Calculated properties

According to HSE06+D3(BJ), As2OS2 in P1 has a bulk modulus B of 21 GPa.
At the r²SCAN level, monoclinic AsBiSb₂Sc₄ in P2/m, monoclinic (-2.4% biaxial strain in the (001) plane) shows a lattice parameter a of 6.942 Å, a unit-cell parameter b of 4.002 Å, a cell parameter along the c axis of 7.270 Å, a calculated density of 6.133 g/cm^3, a mean nearest-neighbor separation of 2.840 Å and a shortest Sb–neighbor distance in the first coordination shell of 2.856 Å.
At the r²SCAN level, Na2HgSiSSe3 in Cm (remark: doubtful) shows a direction-averaged hole mass mh (harmonic mean) of 0.947 mₑ.
According to r²SCAN, tetragonal Y₃Zn in P4/mmm, tetragonal has a phonon-limited basal-plane resistivity at room temperature of 87.26 μΩ-cm, a phonon contribution to the c-axis resistivity at room temperature of 115.0 μΩ-cm, an electron-phonon coupling strength λ of 0.599 and an electron MFP at room temperature of 2.292 nm.